PBEsol run on Au₃Ag₃Sn₂ [P6̄m2] (remark: doubtful) finished: DOS near EF (about ±0.4 eV) = 0.277 states/eV per atom
PBE run on OsFeNi₆ [C2/m], neutral Ni monovacancy (next to 2 Fe, 8 Ni and 2 Os), 32-atom simulation cell finished: DOS near EF (about ±0.4 eV) = 1.243 states/eV per atom, spin polarization near the Fermi level = -14.50 %, total magnetization of the cell = 19.21 μ_B, maximum spin magnetic moment on a single atom = 2.973 μ_B
PBEsol run on PtPdGeSi [Pmn2₁], Ga replacing Ge, 12.5% Ga substitution finished: DOS near EF (about ±0.4 eV) = 0.264 states/eV per atom
PBEsol run on HfTiGeSi3 [C2], Sb substituting for Ge, 16.7% Sb finished: DOS near EF (about ±0.4 eV) = 0.323 states/eV per atom
RPBE+D3 run on Li₂Sn₅ [P4/mbm] finished: DOS near EF (about ±0.4 eV) = 0.331 states/eV per atom
TPSS run on InGaAsSb [P3m1] finished: DOS near EF (about ±0.4 eV) = 0.120 states/eV per atom
PBE+D3(BJ) run on ZrSnTe4 [P2/m], neutral Sn-on-Te antisite (next to 2 Sn and 1 Zr), 24-atom cell finished: DOS near EF (about ±0.4 eV) = 0.421 states/eV per atom
PBEsol run on Si2CGe [P-4m2] finished: DOS near EF (about ±0.4 eV) = 0.205 states/eV per atom
optB88-vdW run on Hf₃Cu₄Ge₂ [P6̄2m], neutral C at an interstitial site, 27-atom simulation cell finished: DOS near EF (about ±0.4 eV) = 0.301 states/eV per atom
rev-vdW-DF2 run on omega-titanium finished: DOS near EF (about ±0.4 eV) = 1.068 states/eV per atom
LDA run on Ta₂Nb₅WC₂N₆ [I4mm] finished: DOS near EF (about ±0.4 eV) = 0.424 states/eV per atom
PBEsol run on Ti₂TaWN₂ [P4mm], neutral W-on-Ti antisite (site 1 of 2), 24-atom simulation cell finished: DOS near EF (about ±0.4 eV) = 0.695 states/eV per atom
PBE run on Hf₄CN₂ [I4̄m2], Zr replacing Hf (4-fold site), 1/20 substitution finished: DOS near EF (about ±0.4 eV) = 0.494 states/eV per atom
revTPSS run on NaLiFe2As2 [P4mm], P substituting for As (site 2 of 2), 1 in 8 finished: DOS near EF (about ±0.4 eV) = 0.576 states/eV per atom
PBEsol run on cementite-type Pd₃P, S replacing P, 1/8 substitution finished: DOS near EF (about ±0.4 eV) = 0.391 states/eV per atom
PBE run on TaMoSe₄ [P6̄m2], neutral Se monovacancy (next to 3 Ta), 24-atom simulation cell finished: DOS near EF (about ±0.4 eV) = 0.221 states/eV per atom